According to BEEF-vdW on rev-vdW-DF2 geometries, an ordered monolayer of the alcohol C12H26O (R-OH → RO* + H*, R = dodecyl, H* on a surface anion) on uncovered β-Ga₂O₃ (010) surface (2-molecule cell, 2.91 molecules/nm²) (remark: not checked against measurements; the uncoated surface has a lower, rebuilt form) has a reaction energy per molecule (from the uncoated surface and the gas, negative if favourable) of -2.41 eV. At the r2SCAN ΔSCF on r2SCAN+rVV10 geometries level, a Si atom (in C2H7NSi; bonded to H and N, and to O and Ir of the surface) of reacted SiH3(NMe2) (split into C2H7NSi (on Ir and O), H (on Ir) and OH (with O from the slab, with no bond to the surface)) on Ir(111)-(2×2) with 0.25 ML of O in fcc sites (adsorbed at an areal density of 0.98/nm²) (remark: not checked against measurements; other products may be lower) shows a core-level Si 2p3/2 binding-energy shift (relative to Si bonded to 3 H and N in gaseous SiH3(NMe2), after adding the adsorbate-free surface's work function) of -0.75 eV, an initial-state part of the Si 2p3/2 shift (relative to Si bonded to 3 H and N in gaseous SiH3(NMe2), after adding the adsorbate-free surface's work function) of 1.95 eV and a final-state (screening) part of the Si 2p3/2 shift (relative to Si bonded to 3 H and N in gaseous SiH3(NMe2), after adding the adsorbate-free surface's work function) of -2.70 eV. According to DFT-r2SCAN, diffusion of the pair of substitutional S and a vacancy on Ti sites along the (131) twin boundary in C54 TiSi2 (lattice parameters labelled so that a < b < c) (remark: not checked against measurements; may depend on the cell's width; the defect's lowest form includes an antisite, and might come apart) has a segregation energy from the same defect in bulk TiSi2 (negative if bound) of -1.91 eV. At the PBEsol on r2SCAN geometries level, an extra strontium atom in phosphosilicate glass with a 1:8 P-to-Si ratio (+2 charge state, Fermi level at the middle of the gap, averaged over supercells using the most stable site in each) (remark: not checked against measurements; the glass is a bond-switching model) shows a solution energy (against bulk Sr) of -2.83 eV and a solution energy (against a free Sr atom) of -4.64 eV. According to rev-vdW-DF2, the band of the up-and-down vibration of H bonded to three Ru (one mode per cell) at the reacting site before the step C5H5* + H* → CpH (earlier: CpH dissociates at a bond to H) on bare Ru(0001) (1.0 nm² cell) (remark: such values missed their lab check in r2SCAN+rVV10) has a harmonic wavenumber of 1147 cm-1. At the DFT-HSE06 level, a Si dangling bond (backed by two O and one Si) with B in place of the Si near the interface of SiO2 on Si(001) (model 2) (d_int = 0.9 Å (in a-SiO₂, from interface #1)) (remark: one site in one model; shallow levels aren't counted) shows a stable charge across the gap of Si of 0.00 e. According to RPBE on r2SCAN geometries, the recoil ejection of HfCl from the surface of monoclinic-phase HfO₂ (1̄11), bare, then loaded with HCl at 0.8 per square nanometre (outward normal recoil on the HfCl moiety as a whole, bridging ligands shared with neighbours included, surface coordination 6 Hf-O/2 Cl-Hf, Hf 1.82 Å down from the highest atom, 1.31 nm² surface cell, 0 K) (remark: not checked against measurements) has a frozen-atom removal energy (to take neutral HfCl far away with every atom frozen) of 21.25 eV. According to DFT-r2SCAN, Tb-substituted Pbca ZrO₂ (antipolar orthorhombic), Tb/(all cations) = 6.25%, compensating O vacancy site fraction = 1.56% (fully relaxed, single Zr₃₀Tb₂O₆₃ SQS) (remark: not checked against measurements) has a shortest edge of the pseudocubic cell of 5.065 Å, a middle edge of the pseudocubic cell of 5.129 Å and a longest edge of the pseudocubic cell of 5.284 Å. According to r2SCAN-D4/SMD//B3LYP-D4 with 12 explicit outer waters, aqueous [Ge(C₃H₂O₄)(OH)₃(H₂O)]⁻ + C₃H₄O₄ ⇌ [Ge(C₃H₂O₄)₂(OH)(H₂O)]⁻ + 2 H₂O (ligand, in any protonation state: malonate) (remark: not checked against measurements, and ωB97M-V/SMD's mean absolute error on binding constants is 2.5 log units) has a log10 of the equilibrium constant at 25 °C of 4.8. According to transition-state theory on r2SCAN+rVV10, the ligand transfer F* + Si(CH3)4 → CH3* + SiF(CH3)3, which hands CH3 to a top Pb atom (originally bonded to 7 F) on (111)-oriented β-PbF₂ surface (in-plane supercell area: 1.35 nm2) (remark: this method missed its lab check on barriers; a lower path may exist; a surface atom is also pulled from its site) has a log10 of the rate constant of crossing the barrier in s⁻¹ (from the adsorbed state, 150 °C) of -9.6, a log10 of the rate constant of crossing the barrier in s⁻¹ (from the adsorbed state, 250 °C) of -5.5 and a log10 of the rate constant of crossing the barrier in s⁻¹ (from the adsorbed state, 350 °C) of -2.7. At the harmonic transition-state theory on rev-vdW-DF2 level, the reaction SiI2OC(CH3)(CHC(CH3)(O))* → acac* + SiI2* on Sc/Si-terminated ScSi(010) (axes c < a < b) (acac: acetylacetonate) (remark: this method missed its lab check on barriers; only an estimate, as no saddle converged; a reactant or product has no intact minimum; further bonds break past the saddle) shows a log10 of the forward rate constant in s⁻¹ (200 °C) of 9.4, a log10 of the forward rate constant in s⁻¹ (300 °C) of 10.0 and a log10 of the forward rate constant in s⁻¹ (400 °C) of 10.4. According to BEEF-vdW on rescaled rev-vdW-DF2 geometries, an interstitial hydrogen impurity just beneath the (100) face of copper (least strongly bound atom of the H adlayer (10.2 nm⁻², 6 per cell), lowest-energy site at a depth of 2.15 to 4.3 Å, other adatoms remaining on the surface) (remark: the same calculation in rev-vdW-DF2 missed its lab check on pure metals; metastable, as a structure with another adatom moved lies lower; reference state: metastable, as a structure with another adatom moved lies lower) has an energy relative to H on the surface of 0.48 eV. According to harmonic transition-state theory on RPBE//rev-vdW-DF2, the reaction SiH3CH3* → CH3* + SiH3* on Si-terminated PtSi(011) (axes b < a < c) precovered with 15.8 Si per nm² (1.58 nm² cell) (remark: the search may have missed a lower arrangement of the layer; the reactant is unbound in this method, so this means little) has a log10 of the forward rate constant in s⁻¹ (200 °C) of -8.7, a log10 of the forward rate constant in s⁻¹ (300 °C) of -5.1 and a log10 of the forward rate constant in s⁻¹ (400 °C) of -2.6. At the r2SCAN+rVV10 level, the reaction Si2H5* → SiH2* + SiH3* (decomposition of an adsorbed fragment; the group's SiH3 moves to a surface Ge atom that is three or more bonds from its site, and its Si atom bonds to a surface Ge atom that is two bonds from its site) at the two atoms of one dimer (Ge-Si2H5 and Ge-H) on otherwise clean Si(001)-2×1, with its top layer of Ge (2.36 nm² cell) (remark: not checked against measurements; a state with two lone dangling bonds may have a lower, spin-polarized form; the reference surface relaxed to a lower form) shows a reaction energy of 0.16 eV. At the r2SCAN with a full core hole level, an O atom (neighbours Zn at 1.95 Å (which has 4 O), Zn at 1.99 Å (4 O), Zn at 1.99 Å (4 O), Zn at 2.05 Å (5 O)) in amorphous oxide of In and Zn in the atomic ratio 1:5 (pristine, quenched model 5, 1 eV broadening, energies calibrated against the measured ZnO peak) (remark: not checked against measurements; a learned potential made the glass) shows a peak cross-section of the O K-edge absorption (1st of 3 peaks) of 1.15 Mb, a peak cross-section of the O K-edge absorption (2nd of 3 peaks) of 0.75 Mb and a peak cross-section of the O K-edge absorption (3rd of 3 peaks) of 0.49 Mb. According to HSE06 on r2SCAN geometries, a Ga atom (bonded to 5 O at 1.84 to 1.99 Å) in amorphous In-Ga oxide (In:Ga = 1:5) (defect-free, quenched sample 7) (remark: such values missed their lab check; a learned potential made the glass) has a quadrupole coupling C_Q of ⁷¹Ga of -10.9 MHz. At the RPBE + transition-state theory with a kT/h prefactor level, a near-interface As dangling bond with two As-Ga back bonds in Al₂O₃/As-terminated GaAs(001) (0.7 Å into the GaAs from interface 1, the upper As-terminated (001) face of GaAs against Al2O3, total charge 0, reaction: among the atoms of As-H + H2O, a step that breaks As-H and O-H and forms As-As, Al-O and H-H) (remark: one path at one site in one model; a more direct path may be much lower; not checked against measurements) shows a log10 of the zero-point-corrected reverse rate per second (at 125 °C) of 1.4 and a log10 of the zero-point-corrected reverse rate per second (at 400 °C) of 6.3. According to DFT-r2SCAN, a Ga atom (with a share of the trapped electrons; neighbours O at 1.88, 1.90 and 1.92 Å; nearest metal In at 2.60 Å; 2.47 Å from the defect) at interstitial H (charge -1; as a hydroxyl; nearest metals Ga at 2.5 Å, Ga at 2.6 Å, In at 2.8 Å, In at 3.0 Å and In at 3.1 Å) in amorphous oxide of In and Ga in the atomic ratio 1:2 (remark: such values missed their lab check; a learned potential made the glass; metals trap two of the electrons, and in HSE06 such forms are almost never as stable as charge +1; includes a lasting rearrangement of the glass; the sign means little, as η is near 1) has a quadrupole coupling C_Q of ⁷¹Ga of 17.1 MHz and a field-gradient asymmetry η of 0.90. According to HISS, a Sn(In)-W(In) pair in ZnGaInO₄ (space group P2/m) (cations ordered, sites In with 6 O at a mean 2.19 Å and In with 6 O at a mean 2.19 Å, net moment 1 μB at charge +3 and 2 μB at charge +2, taken in its metastable configuration at charge +3) (remark: the pair isn't bound at some charges; such values missed their lab check) has a relaxation energy (charge +3, from the geometry of charge +2) of 1.11 eV, a Huang Rhys factor (charge +3, from the geometry of charge +2) of 27, an effective phonon energy (charge +3, along the +3/+2 configuration coordinate) of 37 meV, a relaxation energy (charge +2, from the geometry of charge +3) of 1.16 eV, a Huang Rhys factor (charge +2, from the geometry of charge +3) of 29 and an effective phonon energy (charge +2, along the +3/+2 configuration coordinate) of 36 meV. According to DFT-r2SCAN, an In atom (bonded to 6 O; 3.71 Å from the defect) at interstitial H (charge -1; as a hydroxyl; nearest metals In at 2.2 Å, In at 2.5 Å, Zn at 2.5 Å, In at 2.9 Å and Zn at 3.2 Å) in amorphous In-Zn oxide (In:Zn = 2:1) (remark: not checked against measurements; a learned potential made the glass; it may ionize in a larger cell; metals trap two of the electrons, and in HSE06 such forms are almost never as stable as charge +1; without the cell's charged background, about 0.2 eV higher per unit of positive charge; with the core hole its sign may differ) has an initial-state In 1s binding-energy shift (relative to its element's mean in the defect-free film) of 0.02 eV and an initial-state In 1s binding-energy shift (relative to the same atom without the defect) of -0.18 eV. According to DD-r2SCAN, a F(O)-Hᵢ pair in ordered Hf₀.₅Zr₀.₅O₂ (space group Pc) (O site, 1 Hf + 2 Zr neighbours at a mean 2.11 Å, net moment 1 μB at charge +1 and 0 μB at charge 0, metastable form at charge 0) (remark: one charge is never the lowest (negative U); from an extrapolated curve; such barriers missed their lab check, and real ones can be far lower) has a classical capture barrier from the configuration-coordinate curves (electron capture at charge +1) of 0.06 eV and a Marcus capture barrier (electron capture at charge +1) of 0.06 eV. According to r2SCAN+rVV10, a C atom (in C6H18N3Sn; bonded to 3 H and N; C-N 1.48 Å; one of 2 alike) of reacted Sn(NMe2)4 (split into C6H18N3Sn (on In) and C2H6N (on P)) on bare InP(110) (coverage 0.68 per nm²) (remark: other products may be lower) has a shortest bond length C-H of 1.09 Å, a longest bond length C-H of 1.10 Å and a height above the adsorbate-free surface's top heavy atom of 2.7 Å. At the RPBE//rev-vdW-DF2 level, MoCl4 adsorbed on Si-terminated Mo3Si(110) precovered with 3.7 N(CH3)2 per nm² (1.35 nm² cell) (remark: the same calculation in rev-vdW-DF2 missed its lab check on clean surfaces; the layer rearranges into a higher form than its reference, and a lower one may exist; it may split as it lands; the search may have missed a lower arrangement of the layer) shows a change in adsorption energy from the clean surface (positive if weaker) of 1.29 eV. According to r2SCAN + Landauer transport, P at the Σ5 (310)[001] symmetric tilt grain boundary in bcc W (interstitial, 6.3 solute atoms per nm²) (remark: this method missed its lab check on pure metals' clean boundaries; the solute changed the boundary's structure; may not be converged) has a specific resistance added to the clean boundary's of 0.46 fΩ m², a specific resistance of 1.60 fΩ m², a mean electron reflection probability of 58.1 % and a Landauer conductance per area of 0.3642 ×10¹⁵ S/m².